PBEsol predicts that ZrTi2 intermetallic (#191) (+0.5% equibiaxial strain in (0001)) (remark: without LO-TO splitting) has a highest-frequency Γ mode without LO–TO splitting of 190 cm^-1.

r2SCAN gives LaGa6 intermetallic (#221) (remark: doubtful: the average over energy may be far from the value at the Fermi level itself, and can even change the other way) a mean density of states in a window of roughly ±0.2 eV centred on EF of 1.647 states/eV per atom.

PBEsol predicts that cubic perovskite BaPaO3 has a unit-cell edge length a of 4.440 angstrom, a density of 7.896 g cm⁻³ and an average nearest-neighbor distance ⟨dNN⟩ of 2.404 angstrom. Measurements on it find a = 4.45 Å (cubic perovskite).

PBEsol gives Pb2TiSnO6 (P4mm) (+1% biaxial strain in the (001) plane) a strain energy per atom of 1.493 meV atom⁻¹ and a mean biaxial stress (tension positive) of 2.077 GPa.

PW91 predicts that rock-salt NbN (remark: doubtful) has a DOS(EF) of 0.441 states/eV per atom.

PBEsol gives Na2NiAlF7 weberite a GH of 38.53 GPa, an E_VRH of 97.49 GPa and a highest spin magnetic moment among all atomic sites of 1.649 Bohr magnetons. When Na2NiAlF7 (phase not stated) is measured, the ordered moment is 1.1 μB (for Ni, 4.2 K, neutron diffraction).

PBE predicts that the gold tin antimonide Au4SnSb (#146) (pressurized to 8 GPa) has a mean density of states in a window of roughly ±0.2 eV centred on EF of 0.351 states/eV per atom.

PBE+D3(BJ) gives ordered ZrBr2.5Cl1.5 (#1) (-2.4% equibiaxial strain in (010)) (remark: doubtful) a harmonic mean of the directional hole effective masses of 1.464 m0.